amorphous phase of In-Ga-Zn-O with 1:1:4 cation stoichiometry, Zn atom (bonded to 4 O; 2.53 Å from the defect) at an O vacancy holding one H (charge +1; as H on metal; the missing O was bonded to 1 In and 3 Zn; nearest metals Zn at 1.7 Å, Zn at 1.9 Å, In at 2.2 Å, Zn at 2.5 Å and Ga at 3.6 Å) by DFT-r2SCAN (remark: such values missed their lab check; a learned potential made the glass) → zinc-67 quadrupolar coupling C_Q 26.3 MHz, asymmetry ηQ of the quadrupole coupling tensor 0.30
gas-phase reaction SiCl3(CH2CH2CH3) + cyclo[NHSiH2NHSiH2] → SiCl2(CH2CH2CH3)(cyclo[NSiH2NHSiH2]) + HCl, second reactant: a molecular model of a silazane ring of two Si; surface modeled: silicon nitride by ωB97X-D3(BJ) (remark: a structure keeps a stray imaginary mode) → ΔS‡ (298 K, 1 bar, singlet path, vs. separated reactants) -193.6 J/(mol K), ΔZPE‡ (singlet, relative to separated reactants) 5.5 kJ mol⁻¹
AlN(10-10), with one NH2 on each top Al and one H on each top N, C atom (in C4H10Al; bonded to 2 H, C and Al; one of 2 alike) of the adsorbed product of the step N-H* + AlEt3 → N-AlEt2* + C2H6, coverage 1.08 per nm² by PBEsol ΔSCF on r2SCAN+rVV10 geometries (remark: its lab check passed, but had no case like this; the product may have lower forms) → C 1s XPS peak position on a binding-energy scale zeroed at the adsorbate-free surface's vacuum level and calibrated with one measured line 287.82 eV
InGaZnO4 quenched into the amorphous state at 270 K ps⁻¹, O atom (bonded to 2 In and 1 Zn; 2.58 Å from the defect) at interstitial H (charge -1; as H on metal; nearest metals Zn at 1.6 Å, Zn at 1.8 Å, In at 2.7 Å, Zn at 3.2 Å and Zn at 3.6 Å) by HSE06 on r2SCAN geometries (remark: such values missed their lab check; a learned potential made the glass; the structure isn't a minimum in HSE06; usually not the lowest form at this charge) → ¹⁷O quadrupolar coupling constant C_Q 5.91 MHz